DFT results

MACE-MPA-0 (machine-learned potential) predicts that ErCr₂Ga₂ in I4/mmm has a minimum optical phonon frequency ω_min at the Γ point (imaginary modes negative) of -74.02 cm^-1.

r²SCAN gives Co3Pt2PdNi2 in Pmmm a reflectance at 589 nm of 69.13 %, an index of refraction n for 589 nm light of 2.652, an index of refraction n for 193 nm light of 1.150 and an imaginary part of the refractive index at 193 nm of 1.657.

PET-MAD-S 1.6 (machine-learned potential) predicts that Mg₆RhPt₅ in Cmmm (-4.5% uniaxial deformation along [010], cell otherwise fixed) has an E_strain of 20.67 meV per atom and a σ_uniaxial (tensile > 0) of -10.24 GPa.

PBEsol gives LiTiSe₂ in P-3m1 (under an applied pressure of 4 GPa) a computed bandgap of 0.00 eV.

optPBE-vdW predicts that NaCa2Ga4 in Immm (-2.25% biaxial strain in the (100) plane) has a density of electronic states g(E) within roughly 0.2 eV on either side of the Fermi level of 0.543 states/eV per atom.

GW (G₀W₀@PBEsol) gives K2TlNbO4 in I-42m a computed bandgap of 5.11 eV.

PBEsol predicts that Sc2Ge2Te7 in C2/m has a density of electronic states g(E) within roughly 0.4 eV on either side of the Fermi level of 0.445 states/eV per atom.

LDA gives BaSrAl4Te4Se4 in C222 an effective mass of electrons of 0.40 m0.

r²SCAN predicts that Pb6SSe3Te2 in P3m1 (remark: doubtful) has a directional harmonic mean hole mass ⟨1/mh*⟩⁻¹ of 0.141 m0.

PBEsol gives Ca₂RuO₄ (dicalcium ruthenate) in I4/mmm a density of electronic states g(E) within roughly 0.2 eV on either side of the Fermi level of 0.446 states/eV per atom.

PBEsol gives TiVO4 in I41md (+2% uniaxial strain along [100]) a density of electronic states g(E) within roughly 0.4 eV on either side of the Fermi level of 0.344 states/eV per atom, a degree of spin polarisation around EF of 78.90 %, a largest atomic spin magnetic moment of 1.002 μB, an E_strain of 4.412 meV per atom and a σ_uniaxial (tensile > 0) of 7.251 GPa.

r²SCAN gives V₂SnO₆ in P-31m (treated as non-magnetic) an a of 4.850 angstrom, a unit cell dimension c of 4.580 angstrom, a volumetric mass density of 5.635 g/cm3 and a ⟨dNN⟩ of 1.929 angstrom.